compound; space group; functional; remark; mixing enthalpy with respect to P42/mnm AgCl and P42/mnm AgBr [meV atom⁻¹]
Ag4Br3Cl; Amm2; DFT (LDA); doubtful: it includes the strain energy of another functional's geometry; 1.757